[Sr(H3SiO4)(H2O)6]⁺(aq), distorted dodecahedral, singlet, ligand bound by 1 O and 1 OH, protonated at O ×2 and coordinated O; ligand, in any protonation state: silicate
functional: ωB97M-V/SMD//B3LYP-D4 with no outer waters
partial charge on Sr from IAO population analysis: 1.80 e
sum of IAO partial charges over the atoms of the H3SiO4 ligand: -0.87 e
mean net charge per inner-sphere water molecule in the intrinsic atomic orbital basis: 0.01 e
IAO partial charge of the most positively charged hydrogen atom: 0.425 e